Calculated properties

HSE06 on r²SCAN geometries gives a Zn atom (neighbours O at 1.95, 1.97, 1.97, 2.12 and 2.37 Å; nearest metal Zn at 2.69 Å; 4.79 Å from the defect) at an O vacancy holding one H (charge 0; as H on metal; the missing O was bonded to 1 Ga and 2 Zn; nearest metals Zn at 1.2 Å, Ga at 1.7 Å, Zn at 2.5 Å, Zn at 3.3 Å and Ga at 3.4 Å) in amorphous gallium zinc oxide with an atomic Ga:Zn ratio of 1:2 (remark: not checked against measurements; a learned potential made the glass; it may ionize in a larger cell; the isotropic part lacks core polarization; this form is never the stable one in HSE06) an a_iso(⁶⁷Zn) of 15.9 MHz, a principal value of A(⁶⁷Zn) with the smallest magnitude of 14.9 MHz, a principal ⁶⁷Zn hyperfine coupling constant of intermediate magnitude of 15.1 MHz and a principal value of A(⁶⁷Zn) with the largest magnitude of 17.6 MHz.
HSE06 on r²SCAN geometries predicts that a Zn atom (neighbours O at 1.92, 1.96 and 1.97 Å; nearest metal Zn at 2.91 Å; 4.09 Å from the defect) at an O vacancy holding one H (charge 0; as H on metal; the missing O was bonded to 1 In and 3 Zn; nearest metals Zn at 1.9 Å, Zn at 2.2 Å, Zn at 2.2 Å, In at 2.7 Å and Zn at 3.1 Å) in amorphous indium zinc oxide with an atomic In:Zn ratio of 1:5 (remark: not checked against measurements; a learned potential made the glass; it may ionize in a larger cell; the isotropic part lacks core polarization; this form is never the stable one in HSE06) has an a_iso(⁶⁷Zn) of 156 MHz, a principal value of A(⁶⁷Zn) with the smallest magnitude of 148 MHz, a principal ⁶⁷Zn hyperfine coupling constant of intermediate magnitude of 151 MHz and a principal value of A(⁶⁷Zn) with the largest magnitude of 170 MHz.